Calculations on a complex of a Ge-site vacancy and an interstitial H atom in zincblende SiGe (ordered alloy, total magnetic moment 0 μB for q = -1 and 1 μB for q = -2) with r2SCAN (remark: the same atoms are lower as another defect; the spin is unsure; this method missed its lab check) yield a (-/2-) double acceptor level above the valence band of 0.76 eV and a (-/2-) double acceptor level below the conduction band of 0.01 eV.
With G0W0@r2SCAN + r2SCAN relaxation energies, we obtain for interstitial B in Zn4SeS3 [P-43m] (an ordered alloy) (remark: a lower state may be missing; an unsure finite-size correction; the host's gap may be too narrow; not converged with the cell's size; not checked against measurements) a (3+/+) transition level above the valence band of 1.17 eV.
Calculations on a complex of a Ca-for-Al substitution and a Mg-for-Al substitution in wurtzite AlN [P6$_3$mc, No. 186] (lowest-energy configuration for each charge state) with HSE06 (remark: the spin is unsure; its two charges lie on unlike sites or axes; not checked against measurements) yield a (0/-) acceptor level above the valence band of 0.92 eV, a pressure coefficient of ε(0/-1) − E$_V$ of 0 meV/GPa and a d(E$_C$ − E$_T$)/dp, 0/-1 level of 44 meV/GPa.
With r2SCAN with HSE06 band edges, we obtain for a Cu-for-Zn substitution in MgZnO$_2$ [Pmc2$_1$, No. 26] (alloy with ordered site occupancies) (remark: less sure for a partly filled d or f shell; the host's gap may be too narrow; this method missed its lab check) a (+/0) donor level above the valence band of 1.21 eV, a (+/0) donor level below the conduction band of 2.66 eV, a (0/-) acceptor level above the valence band of 3.24 eV and a (0/-) acceptor level below the conduction band of 0.62 eV.
Calculations on a Ti-site vacancy in anatase TiO$_2$ (μ$_{tot}$(q = -3) = 1 μB, μ$_{tot}$(q = -4) = 0 μB) with DD-r2SCAN (remark: one charge is never the lowest (negative U)) yield a (3-/4-) transition level above the valence band of 1.35 eV and a (3-/4-) transition level below the conduction band of 2.62 eV.
Calculations on a B-for-Te substitution in Bi$_3$SbTe$_6$ [R$\bar{3}$m, No. 166] (chemically ordered alloy, 3a site, 6 Bi neighbors, mean bond length 3.26 Å) with DD-RSH-CAM (remark: spin-orbit coupling matters here, and is left out; a charge may not be stable; an unsure finite-size correction; this method missed its lab check) yield a (5+/+) transition level above the valence band of 0.24 eV and a (5+/+) transition level below the conduction band of 0.32 eV.
Calculations on an As-for-Zr substitution in monoclinic ZrO$_2$ [P2$_1$/c, No. 14] (μ$_{tot}$(q = -2) = 1 μB, μ$_{tot}$(q = -3) = 0 μB) with DD-r2SCAN (remark: one charge is never the lowest (negative U); the same atoms are lower as another defect) yield a (2-/3-) triple acceptor level above the valence band of 5.33 eV and a (2-/3-) triple acceptor level below the conduction band of 0.68 eV.
With r2SCAN, we obtain for a complex of a F-for-N substitution and a S-for-N substitution in hexagonal GaN (spin state with total moment 0 μB for defect charge +3 and 1 μB for defect charge +2, metastable form of the defect at charge +3) (remark: one charge is never the lowest (negative U); the pair isn't bound at some charges; this method missed its lab check) a (3+/2+) triple donor level above the valence band of 1.49 eV and a (3+/2+) triple donor level below the conduction band of 0.88 eV.
Calculations on an Y-for-Mg substitution in MgZn$_3$Se$_4$ [P$\bar{4}$3m, No. 215] (alloy with ordered site occupancies) with DD-RSH-CAM + a hydrogenic model with r2SCAN's band mass (remark: this method missed its lab check) yield a (+/0) donor level above the valence band of 3.34 eV and a (+/0) donor level below the conduction band of 0.03 eV.
With r2SCAN, we obtain for a complex of a F-for-C substitution and a Ti-for-Si substitution in 4H-SiC [P6$_3$mc, No. 186] (lowest-energy configuration for each charge state) (remark: not checked against measurements) a (3+/+) transition level above the valence band of 0.64 eV, a pressure coefficient of ε(+3/+1) − E$_V$ of -2 meV/GPa and a d(E$_C$ − E$_T$)/dp, +3/+1 level of 5 meV/GPa.
Calculations on an added Ga atom in a-Ta$_2$O$_5$ (averaged over the lowest-energy site in each cell) with r2SCAN+rVV10 on r2SCAN geometries (remark: not checked against measurements; a learned potential made the glass; a charge between them is left out, as it didn't stay on the guest) yield a (3+/+) transition level above the valence band of 2.81 eV.
With r2SCAN with HSE06 band edges, we obtain for an interstitial Au atom in zincblende BN (remark: a lower state may be missing; not converged with the cell's size; spin-orbit coupling matters here, and is left out; less sure for a partly filled d or f shell; the host's gap may be too narrow; the guest may have taken a host atom's site) a (+/-) transition level above the valence band of 3.08 eV and a (+/-) transition level below the conduction band of 2.71 eV.
With HSE06, we obtain for a C-for-Si substitution in β-Si$_3$N$_4$ [P6$_3$/m, No. 176] (remark: the host's gap may be too narrow) a (+/0) donor level above the valence band of 0.44 eV, a (+/0) donor level below the conduction band of 5.33 eV, a (0/2-) transition level above the valence band of 4.25 eV and a (0/2-) transition level below the conduction band of 1.51 eV.
With G0W0@r2SCAN + r2SCAN relaxation energies, we obtain for P on Ga's site in luzonite Ga3AlAs4 [P-43m] (an ordered alloy) (remark: not converged with the cell's size; not checked against measurements) a (2+/+) double donor level above the valence band of 0.77 eV and a (+/0) donor level above the valence band of 1.08 eV.
Calculations on interstitial Ta in alpha-Al2O3 [R-3c] (net spin 1 μB at charge +2 and 2 μB at charge +1) with DD-r2SCAN (remark: one charge is never the lowest (negative U)) yield a (2+/+) double donor level above the valence band of 6.29 eV and a (2+/+) double donor level below the conduction band of 3.86 eV.
With r2SCAN, we obtain for a W-site vacancy in 2H-WS$_2$ [P6$_3$/mmc, No. 194] (μ$_{tot}$(q = 0) = 0 μB, μ$_{tot}$(q = -1) = 1 μB) (remark: this method missed its lab check) a (0/-) acceptor level above the valence band of 0.10 eV and a (0/-) acceptor level below the conduction band of 0.98 eV.